theta-Al2O3 (C2/m), vacancy of O next to a vacancy of O | r²SCAN | association energy (> 0 is attractive) for (V_{O}–V_{O})²⁺ formed from V_{O}⁰ + V_{O}²⁺ 0.37 eV | association energy (> 0 is attractive) for (V_{O}–V_{O})⁰ formed from V_{O}⁰ + V_{O}⁰ 0.08 eV | association energy (> 0 is attractive) for (V_{O}–V_{O})⁻ formed from V_{O}⁻ + V_{O}⁰ 0.25 eV
RhIrGe₂ (P2₁/m) | r²SCAN | Ir-site Vzz 21.2 ×10²¹ V/m² | asymmetry parameter of the electric field gradient at Ir 0.34 | magnitude of CQ(Ir) 418 MHz | highest ν_NQR(Ir) 213 MHz
La₆IrBr₁₀ (P1̄) | r2SCAN+rVV10 | n-type DOS effective mass 8.7 mₑ | effective density of states for electrons at room temperature 6.4e+20 cm⁻³ | hole eff. mass 2.0 mₑ | hole density-of-states effective mass 1.9 mₑ | 300 K effective density of valence-band states NV 6.5e+19 cm⁻³
AuTi₃S₆ (R3̄) | r²SCAN | Au-site Vzz -2.76 ×10²¹ V/m² | asymmetry parameter of the electric field gradient at Au 0.00 | magnitude of CQ(Au) 36.4 MHz | highest ν_NQR(Au) 18.2 MHz
monoclinic ZrO2 (P21/c), Ca on Zr's site next to N on O's site | PBE0 (remark: the host may rearrange around Ca_Zr(0); the host may rearrange around N_O(+3)) | association energy (> 0 is attractive) for (Ca_{Zr}–N_{O})³⁺ formed from Ca_{Zr}⁰ + N_{O}³⁺ 2.61 eV
Ni₃Cr₂V(PO₄)₆ (R3) | HSE | computed energy gap 0.56 eV
Li₆Pt₂Cu (R3̄m) | r²SCAN | Pt-site Vzz -23.2 ×10²¹ V/m² | asymmetry parameter of the electric field gradient at Pt 0.00
AuIBr (P1̄), 197Au Mössbauer spectrum | r2SCAN+rVV10 | Au quadrupole splitting 1.40 mm/s | Au-site Vzz 12.0 ×10²¹ V/m² | asymmetry parameter of the electric field gradient at Au 0.78
TiTaMn (Imma) | r2SCAN + spin-orbit coupling | Ti orbital moment for magnetization along the c axis -0.037 Bohr magnetons | Mn orbital moment for magnetization along the c axis -0.016 Bohr magnetons | mL(Ti) with spins along the a direction -0.031 Bohr magnetons
Fe2RuBr8 (C2/m) | r2SCAN+U+rVV10 shifted to the HSE06 gap | index of refraction at 589 nm 2.04
LuTa₆Cl₁₈ (R3̄) | r2SCAN+rVV10 | formation energy -1.77 eV/atom
CsCl-type ZrCo | r²SCAN | PDOS(EF) of zirconium 4d orbitals per eV per atom of Zr 0.66
orthorhombic SrZrO₃ (Pnma), O interstitial (Oᵢ) | r2SCAN with HSE06 band edges | (2+/+) charge transition level above the VBM 0.36 eV
Mg₈AuGa₂ (C2/m) | r²SCAN | Au-site Vzz -8.63 ×10²¹ V/m² | asymmetry parameter of the electric field gradient at Au 0.03 | magnitude of CQ(Au) 114 MHz | highest ν_NQR(Au) 57.1 MHz
FrKPo₄ (P4/mmm) | r2SCAN+rVV10 | T_lum (film thickness 10 nm) 66 %
MgCuP (Pnma), Mg interstitial (Mgᵢ), under the most favorable growth conditions for the defect | r2SCAN with HSE06 band edges (remark: further charges may be stable) | formation energy for EF in the middle of the band gap 3.20 eV
TaCo5Ga4 (P4/mmm) | r2SCAN + spin-orbit coupling | anisotropy constant K 0.25 MJ/m³ | magneto-crystalline anisotropy energy E_MCA 0.039 meV per magnetic atom
Y₄Rh₂Pt (R3̄m) | r²SCAN | Pt-site Vzz -1.04 ×10²¹ V/m² | asymmetry parameter of the electric field gradient at Pt 0.00
Sc₃Ag₂Au (P4/mmm), 197Au Mössbauer spectrum | r²SCAN | Au quadrupole splitting -0.68 mm/s | Au-site Vzz -6.38 ×10²¹ V/m² | asymmetry parameter of the electric field gradient at Au 0.00
Y₃FeAl₃Ge₂ (P6̄2m) | r²SCAN | mean spins by Hirshfeld partitioning (Fe) 1.99 μB
Mn2Ga5 (P4/mbm) | r2SCAN + spin-orbit coupling | Mn orbital moment for magnetization along the c axis 0.017 Bohr magnetons | mL(Mn) with spins along the a direction 0.017 Bohr magnetons
Hf₃Zr₃VBi₂ (P6̄2m) | r2SCAN + spin-orbit coupling | Hf orbital moment for magnetization along the c axis -0.023 Bohr magnetons | orbital magnetic moment of hafnium with spins along [210] -0.011 Bohr magnetons
Rb₅LiO₂Te (P4/mmm), Ni atom occupying a Li lattice site (Ni_{Li}) | r2SCAN+rVV10 with HSE06 band edges (remark: further charges may be stable; Its formation energy is below zero at every Fermi level, so either the crystal takes up this defect in bulk, or a competing phase that would limit it isn't listed) | (+/0) charge transition level below the CBM 0.53 eV
Rb2Na3ReO6 (C2/m), F on O's site, site 4i at 0.3 0 0.67, in the growth that favours it most | r2SCAN with HSE06 band edges (remark: further charges may be stable) | formation energy for EF in the middle of the band gap -0.35 eV